With r²SCAN+SOC, we obtain for the (110) surface plane of tetragonal MgIrZn (space group I4mm) (8.9 Å film) (remark: doubtful: it includes the strain energy of another functional's geometry) a surface energy of 1.58 J/m^2.